Calculated properties

1. Sn(NMe2)4 adsorbed on hydroxylated rutile SnO2(110), with 4.7 terminal OH and 4.7 bridging OH per nm², molecularly adsorbed at 0.78 per nm²: HSE06-D3//r2SCAN+rVV10 (remark: not checked against measurements; depends on the slab's thickness; at best metastable, as a reacted form is lower in r2SCAN+rVV10) adsorbate binding energy Eb (more negative = stronger binding) -1.05 eV
2. O at the Σ5(001) twist GB in fcc Ir, segregant areal density 1.35 nm^-2: r2SCAN meta-GGA (remark: this method missed its lab check) minimum segregation energy over all sites, relative to the most stable bulk Ir site (negative if bound) -1.39 eV
3. amorphous Ga-Zn oxide (Ga:Zn = 5:1), Zn atom (bonded to 4 O; 3.24 Å from the defect) at interstitial H (charge -1; as a hydroxyl; nearest metals Ga at 2.5 Å, Ga at 2.8 Å, Ga at 2.8 Å, Ga at 2.8 Å and Zn at 3.2 Å): r2SCAN meta-GGA (remark: not checked against measurements; a learned potential made the glass; metals trap two of the electrons; without the cell's charged background, about 0.2 eV higher per unit of positive charge; with the core hole its sign may differ) initial-state chemical shift of the Zn 1s binding energy from its mean in the defect-free film 0.49 eV, initial-state ΔBE(Zn 1s) vs. the same atom without the defect 0.12 eV
4. initially bare rutile GeO2(110), after replacing 2.8 O per nm² by S, 1.07 nm² surface cell: r2SCAN+rVV10 (remark: sensitive to the slab's thickness) shift of the vacuum level from the unmodified surface, relative to the potential deep in the slab -0.04 eV
5. surface reaction HfI4* + SiI3* → HfI3* + SiI4* on an Si-terminated (210) slab of HfSi (axes b < c < a): harmonic transition-state theory on r2SCAN+rVV10//rev-vdW-DF2 (remark: the same calculation in rev-vdW-DF2 missed its lab check on barriers; an adsorbate has partly split; a pose with a barely broken bond is lower; close to its periodic image, so may depend on the cell's size; the barrier may be too low, as DFT didn't follow the whole path; a much lower path may exist) lg(k_rev/s⁻¹) at 300 °C, site-normalised, unit coverages 4.7
6. F on O's site in amorphous InGaZnO4, at an O site originally bonded to Zn at 1.97 Å, Ga at 2.01 Å, In at 2.11 Å, In at 2.54 Å: DD-PBE0 (remark: a learned potential made the glass; not checked against measurements; one site in one model) Fermi level, counted upwards from the conduction band minimum, at which the ion takes two electrons and parts into a neutral O vacancy and a distant ion (charge +1) 0.11 eV
7. amorphous In-Ga-Zn oxide (In:Ga:Zn = 2:1:3), O atom (bonded to 2 In and 2 Zn; 3.16 Å from the defect) at an O vacancy holding one H (charge +1; as H on metal; the missing O was bonded to 3 In and 1 Zn; nearest metals In at 2.0 Å, Zn at 2.3 Å, In at 2.4 Å, In at 2.5 Å and Zn at 2.8 Å): LAK on r2SCAN geometries (remark: such values missed their lab check; a learned potential made the glass) oxygen-17 quadrupolar coupling C_Q -2.03 MHz
8. gaseous SiH2(NMe2), name: (dimethylamido)dihydridosilicon: binary-encounter-Bethe (BEB) theory on G0W0 levels//ωB97X-D3(BJ) (remark: not checked against measurements) electron-impact TICS at 50 eV 12.4 Å², electron-impact TICS at 70 eV 12.9 Å², electron-impact TICS at 100 eV 12.3 Å², electron-impact TICS at 200 eV 9.47 Å², electron-impact TICS at 500 eV 5.43 Å², electron-impact TICS at 1000 eV 3.26 Å²
9. O atom in an interstitial position near the boundary between monoclinic HfO2(001) and amorphous SiO2, 0.3 Å into the monoclinic HfO2 from interface 2, bonded to 2 O at charge +2, bonded to 2 Hf + 1 Si at charge -2: HSE06 hybrid DFT (remark: one site in one model) net spin moment, q = 0 0.00 μB, shortest bond distance from the O atom, to a neighboring O, charge state 0 1.446 Å, IAO charge of the O atom, charge state 0 -0.39 e
10. Nb4N3 (I4/mmm), interstitial O (O_i) diffusion, at rest O takes a site of N and pushes that atom out, at the highest saddle for diffusion within the (001) plane, O next to 6 Nb, host N displaced off the lattice sites: r2SCAN meta-GGA (remark: rough, from a coarse k-mesh) relaxation volume 9.4 Å^3
11. vacancy-compensated Be-doped HfO2 (monoclinic, P21/c) with 3.12% Be on cation sites and 1.56% vacancies on O sites, film constrained in plane to the (111) net of the polar phase, biaxially strained by -2%, own lowest-energy orientation, alloy modeled by one Hf31BeO63 SQS: HSE06 on r2SCAN+rVV10 geometries (remark: not checked against measurements; the monoclinic phase is strongly distorted) top of the occupied states relative to that of the polar orthorhombic Pca2_1 film, anion-aligned -0.07 eV, conduction band edge relative to that of the polar Pca21 film, with levels aligned at the anions 0.45 eV
12. single Co adatom on monolayer h-BN under 1.5% of biaxial tension: DFT (PBEsol) (remark: the same calculation in r2SCAN+rVV10 missed its lab check on metal adatoms; a closer site of lower spin may have been missed) atomic adsorption energy with respect to the isolated atom (negative means binding) -0.974 eV
13. CCHCHCCHC* → CCHCHC* + CHC* on CO-precovered Rh(111) (4.0 CO/nm²), surface cell area 1.01 nm²: RPBE//rev-vdW-DF2 (remark: not checked against measurements) surface reaction energy ΔE, each adsorbate in its own cell 0.32 eV
14. 4H-SiC (P63mc), Cl on C's site next to a vacancy of C, 4H polytype, charge +3, on the C site with 4 Si at 1.89 Å and the C site with 4 Si at 1.88 to 1.90 Å: r2SCAN meta-GGA (remark: such values missed their lab check; the frozen core may make Si's shifts 10 to 20% too large) initial-state Si 2p core-level binding energy shift relative to the pristine crystal for an atom 1.4 Å from the defect center 1.38 eV, mean Si 2p BE shift vs. defect-free bulk in the initial-state approximation (2 atoms 2.4 Å from the defect centre, lower-valued of 2 groups at this distance) 1.61 eV, Si 2p BE shift vs. defect-free bulk in the initial-state approximation (single atom 2.4 Å from the defect centre, higher-valued of 2 environments at this distance) 2.08 eV, initial-state Si 2p core-level binding-energy shift relative to the perfect crystal (single atom 3.4 Å from the defect center, lower value of the 2 inequivalent sites at that distance) 0.67 eV, Si 2p BE(defective) − BE(pristine), initial state only, 2-atom mean for the higher-valued of 2 kinds of site at 3.4 Å from the defect centre 1.90 eV
15. In_Hf near the a-HfO2/a-InGa3Zn2O8 interface, at a depth of 1.4 Å in amorphous HfO2 from interface 2, 6-fold coordinated by O: HSE06 hybrid DFT (remark: one site in one model; a metastable level; the glass itself may hold the carrier; this method missed its lab check) (0/-1) charge transition level above the a-InGa3Zn2O8 VBM 0.97 eV, thermodynamic transition level (0/-1), energy below the conduction band minimum of amorphous InGa3Zn2O8 1.89 eV, (0/-1) charge transition level above the a-HfO2 VBM 0.89 eV, thermodynamic transition level (0/-1), energy below the conduction band minimum of amorphous HfO2 4.66 eV
16. O-doped 4H-SiC (P6₃mc, 1.3×10²¹ cm⁻³, 2.78% of Si sites substituted), periodic array of neutral dopants, hexagonal site beside 4 C, at the undoped r2SCAN lattice, site symmetry m, no SOC: TASK on r2SCAN geometries (remark: not checked against measurements; another form is close in energy, and other methods may prefer it; one dopant per cell can't show mixed charge states) number of free carriers per dopant atom in the host bands 0.00
17. Os (P63/mmc), Fe on a lattice site: r2SCAN meta-GGA (remark: not checked against measurements) dissolution energy of Fe, referenced to bulk Fe 0.54 eV
18. CoSi (P213), B20 structure, shear strain on (001) in the [100] direction, with all other stresses relaxed: r2SCAN meta-GGA lowest q = 0 optic-mode frequency at shear strain γ = 17.5% (negative for an unstable mode) 4.34 THz
19. adsorbate-free cubic-phase TaN(100) with structural distortion, surface Ta atom (bonded to 4 N, and to O of the adsorbate; 0.1 Å below the adsorbate-free surface's top heavy atom) beside adsorbed atomic O, adsorbed at an areal density of 0.65/nm²: RPBE ΔSCF on r2SCAN+rVV10 geometries (remark: its lab check passed, but had no case like this; the thin slab distorts; the surface is metastable, as it has a lower form; a lower magnetic state wasn't used; the slab is probably too thin, so it may be 0.4 eV off; its calibration, in a metal, may not carry over; a bond of the surface opens) Ta 4f7/2 core-level binding energy relative to EF (calibrated against one experimental peak) 23.94 eV
20. amorphous gallium zinc oxide with an atomic Ga:Zn ratio of 1:1, Ga atom (with a share of the trapped electrons; neighbours O at 1.83, 1.90 and 1.91 Å; nearest metal Ga at 2.43 Å; 1.72 Å from the defect) at an O vacancy (charge 0; the missing O was bonded to 2 Ga and 1 Zn; nearest metals Ga at 1.2 Å, Ga at 1.7 Å, Zn at 2.7 Å, Ga at 3.1 Å and Zn at 3.3 Å): LAK on r2SCAN geometries (remark: such values missed their lab check; a learned potential made the glass) gallium-71 quadrupolar coupling C_Q 18.3 MHz, quadrupolar asymmetry parameter ηQ 0.69
21. (001)-oriented polar orthorhombic Hf0.5Zr0.5O2 (space group Pca2_1) between short-circuited (110)-oriented molybdenum electrodes, 8 cation planes thick, ordered alloy, bcc Mo strained to fit the film, single domain, polarization counted from cubic fluorite, with In in place of all the outermost cations and 1/2 O removed for each outermost cation at its top interface: RPBE on r2SCAN+rVV10 geometries (remark: not checked against measurements; an interface reacted; such voltages were far off in lab checks, mostly with the wrong sign) internal bias voltage at zero displacement field (top minus bottom electron barrier height) 1.46 V
22. substitutional Ag on the Al site at the Σ5 (310)[001] symmetric tilt grain boundary in L1₂-ordered Al3Sc, area per solute atom of 1.06 nm²: r2SCAN meta-GGA (remark: not checked against measurements) solute binding energy at the most stable site relative to a substitutional site in bulk Al3Sc, negative if bound -0.55 eV
23. O/Cl-Ge(111) (one Cl atop every surface Ge, 7.2 O per nm²), 1.25 nm² surface cell: r2SCAN+rVV10 (remark: a rebuilt layer, which a real surface needn't reach) ⟨Q_Bader⟩ for added O bound to 2 Ge, the highest of which is more than 0.6 Å above it -1.29 e, mean length of the bonds from added O to its Ge neighbours (2 bonded, one or more over 0.6 Å higher than the O) 1.766 Å
24. Ba-doped Sr4Ti3O10 (Ruddlesden-Popper phase, 4 Sr replaced per 2 formula units), lowest-energy configuration located, stress-free cell, space-group symmetry I4/mmm, ideal RP axes chosen with a ≤ b: DFT-LDA (remark: the same calculation in r2SCAN+rVV10 missed its lab check; functionals disagree on whether it's polar) soft-mode frequency (E ∥ a) 52 cm-1, soft-mode frequency along the b axis 52 cm-1, soft TO mode frequency for E ∥ c 138 cm-1, soft-mode share of the a-axis lattice permittivity 0.86, fraction of the b-axis ionic permittivity due to the soft mode 0.86, c-axis soft-mode contribution normalized to the c-axis ionic dielectric constant 0.11